Simulation summary

| crystal | symmetry | theory | remark | result | measured |
|---|---|---|---|---|---|
| orthorhombic Ca2Sn2Se5 (calcium tin selenide) | Cmc2_1, orthorhombic | r2SCAN+rVV10 | - | a-axis electron effective mass 0.16 m0; electron effective mass along c 0.21 m0; electron effective mass along the b axis 0.27 m0 | - |
| orthorhombic Na4P2O7 | P2_12_12_1, orthorhombic | r2SCAN | - | energy above the convex hull 0.0 meV/atom; cohesive energy of the solid 4.80 eV/atom; calculated density 2.63 g cm⁻³ | density 2.534 g/cm³ (298 K) |
| tetragonal Ti-V-Ni compound Ti3VNi12 | P4/mmm, tetragonal | r2SCAN | - | formation energy from the elements -0.37 eV/atom | - |
| tetragonal Y-Ru compound Y2Ru | I4/mcm, tetragonal | r2SCAN | - | C_abs/V of a small sphere in water (400–700 nm) 14 μm²/μm³; C_abs/V of a small sphere in water (700–1350 nm) 5.8 μm²/μm³ | - |
| Zn2MnSiO6 | P21 | r2SCAN+U shifted to the HSE06 gap | - | long-wavelength refractive index 2.03; high-frequency relative permittivity 4.10; refractive index at 589 nm 2.13; long-wavelength Δn 0.112; Δn(589 nm) 0.142; direct absorption edge (α = 1 μm⁻¹) 2.65 eV | - |
| hexagonal Ca-La-Ni-Zn compound Ca2LaNi6Zn9 | P6/mmm, hexagonal | r2SCAN | - | L* 80; colour parameter a* -4; colour coordinate b* 6; chroma C* 7 | - |
| hexagonal Ca-Mg-Sn compound CaMgSn | P-62m, hexagonal | r2SCAN | - | calcium electric field gradient (V_zz) 2.01 ×10²¹ V/m²; η_Q(Ca) 0.33; magnitude of e²qQ/h at the Ca site 1.98 MHz; Ca NQR frequency ν_NQR (highest line) 0.420 MHz; magnesium electric field gradient (V_zz) 0.59 ×10²¹ V/m²; η_Q(Mg) 0.73 | - |
| tetragonal Ba-Pd-Pt-In compound Ba2PdPt4In3 | P-4m2, tetragonal | r2SCAN | - | formation energy from the elements -0.69 eV/atom | - |
| triclinic Nd2As4O9 | P-1, triclinic | r2SCAN shifted to the HSE06 gap | 4f levels left out | direct absorption edge (α = 1 μm⁻¹) 4.65 eV; theoretical absorption onset energy minus bandgap 0.12 eV; direct absorption edge (α = 10 μm⁻¹) 5.17 eV; direct absorption coefficient at 589 nm 0.00 per μm; ideal solar cell efficiency η (thickness L = 0.5 μm, direct absorption) 0.0 % | - |
| monoclinic C10H12Br4N2Pb | C2/m, monoclinic | r2SCAN+rVV10 | - | density of states effective mass for electrons 6.2 m0; N_C (300 K) 3.8e+20 per cm³; energy separation to the next conduction band 0.00 eV; valence-band hole effective mass 0.67 m0; effective hole mass for density of states calculations 4.7 m0; N_V (300 K) 2.5e+20 per cm³ | - |
| tetragonal MgHgCd2Se4 (magnesium mercury cadmium selenide) | I-42m, tetragonal | r2SCAN+rVV10 shifted to the HSE06 gap | - | refractive index perpendicular to the c axis at 589 nm 2.75; real part of the refractive index for E ∥ c at 589 nm 2.74 | - |
| orthorhombic Pd-Al-Sn compound Pd4AlSn | Pnma, orthorhombic | r2SCAN | - | volume per atom 15.8 Å^3/atom | - |